Calculated properties

Calculations on CoPtGeSi (space group Pmn21) with MACE-MPA-0 (machine-learned potential) yield a formation energy per atom of -0.47 eV/atom.
With HSEsol, we obtain for a 2D sheet of SnGeSe2 a calculated VBM–CBM gap of 1.44 eV.
Calculations on a (0001) film of Fe (about 10 Å thick, with Co for the outermost Fe) with GGA-PBEsol (remark: doubtful) yield a nearest-neighbor distance averaged over all atoms of 2.381 angstrom, a vertical height h between the lowest and highest atoms of 7.712 angstrom and a distance from a substituent to the closest unsubstituted atom of the slab of 2.379 angstrom.
Calculations on a neutral Ga-on-B antisite in GaBS2 (space group P-6m2) (32-atom cell) with PBE0 yield a calculated largest spacing between adjacent energy levels near the Fermi level of 2.859 eV and a calculated HOMO-LUMO gap of 2.859 eV.
Calculations on a neutral Sn vacancy in ZrSn3S8 (space group R-3m) (24-atom cell, from the pure elements) with GGA-PBE yield a defect formation enthalpy ΔHf of 2.07 eV.
Calculations on a neutral Te-on-Mo antisite in ZrMoS3Te (space group P3m1) (24-atom cell) with DFT-LDA (remark: doubtful: the average over energy may be far from the value at the Fermi level itself, and can even change the other way) yield a density of states N(E) averaged over approximately EF ± 0.4 eV of 0.567 states/eV per atom.
Calculations on a neutral Sn antisite on the Te site (Sn(Te)) in rhombohedral SnSb2S2Te2 (space group R-3m) (28-atom supercell) with GGA-PBEsol yield a density of states N(E) averaged over approximately EF ± 0.4 eV of 0.338 states/eV per atom.
With HSE06@PBE, we obtain for Si incorporated on the As sublattice (Si(As)) in cubic Na3AsSe3 (space group P213) (1 in every 4 substituted) a calculated HOMO-LUMO gap of 1.426 eV, a total magnetization of the cell of 1 μ_B and a highest spin moment of any atom of 0.190 μ_B.